Compound; Case; Method; Remark; Result
monolayer boron phosphide on a polar monolayer of α-In2Se3-type Ga2S3; 2×2 on √3×√3 cells, rotated by 30°, the polar layer strained to fit, the polar layer's dipole towards boron phosphide, which lies on its fourfold side; rev-vdW-DF2 with spin-orbit coupling; not checked against measurements; "valence band offset (boron phosphide's edge minus the polar layer's) 0.373 eV; valence band edge of boron phosphide relative to the vacuum below the polar layer -6.717 eV; conduction band offset (boron phosphide's edge minus the polar layer's) -0.148 eV; conduction band edge of boron phosphide relative to the vacuum below the polar layer -5.808 eV"
monolayer boron phosphide on a polar monolayer of CuInP2Se6; 2×2 on 1×1 cells, the polar layer strained to fit, the polar layer's dipole away from boron phosphide, which lies on its side without the Cu; rev-vdW-DF2 with spin-orbit coupling; not checked against measurements; "valence band offset (boron phosphide's edge minus the polar layer's) 0.337 eV; valence band edge of boron phosphide relative to the vacuum below the polar layer -5.133 eV; conduction band offset (boron phosphide's edge minus the polar layer's) 0.447 eV; conduction band edge of boron phosphide relative to the vacuum below the polar layer -4.202 eV"
heterostructure of monolayer PtSe2 on polar monolayer CuGaP2Se6; √3×√3 on 1×1 cells, rotated by 30°, the polar layer strained to fit, the polar layer's dipole towards PtSe2, which lies on its side with the Cu; HSE06 on r2SCAN+rVV10 geometries; not checked against measurements; "E_v(PtSe2) − E_v(polar layer) 0.116 eV; E_VBM(PtSe2) − E_vac(below the polar layer) -6.379 eV; CBO (PtSe2 CBM minus polar-layer CBM) 0.085 eV; vacuum-aligned CBM of PtSe2 (vacuum reference below the polar layer) -4.464 eV"
monolayer HfS2 on a polar monolayer of CuInP2Se6; √3×√3 on 1×1 cells, rotated by 30°, the polar layer strained to fit, the polar layer's dipole away from HfS2, which lies on its side without the Cu; r2SCAN+rVV10; not checked against measurements; "E_v(HfS2) − E_v(polar layer) -0.881 eV; E_VBM(HfS2) − E_vac(below the polar layer) -6.302 eV; CBO (HfS2 CBM minus polar-layer CBM) -0.787 eV; vacuum-aligned CBM of HfS2 (vacuum reference below the polar layer) -4.686 eV"
ZrS2/In2Te3 heterobilayer with polar α-In2Se3-type In2Te3; 2×2 on √3×√3 cells, rotated by 30°, the polar layer strained to fit, the polar layer's dipole away from ZrS2, which lies on its sixfold side; optB86b-vdW; not checked against measurements; "E_v(ZrS2) − E_v(polar layer) -0.912 eV; E_VBM(ZrS2) − E_vac(below the polar layer) -5.440 eV; CBO (ZrS2 CBM minus polar-layer CBM) -0.322 eV; vacuum-aligned CBM of ZrS2 (vacuum reference below the polar layer) -4.346 eV"